[r²SCAN+rVV10] amorphous GaF3, ligand transfer F* + Si(CH3)4 → CH3* + SiF(CH3)3, which hands CH3 to a top Ga atom (originally bonded to 5 F), 1.39 nm² cell (remark: one site of one small amorphous model): interatomic C-Ga distance in the activated complex (bond made by the reaction) = 2.00 angstrom, interatomic Si-F distance in the activated complex (bond made by the reaction) = 2.26 angstrom, r(Si-C) at the TS, bond broken = 2.57 angstrom, ω_imag at the TS, lower bound on its absolute value = 104 cm⁻¹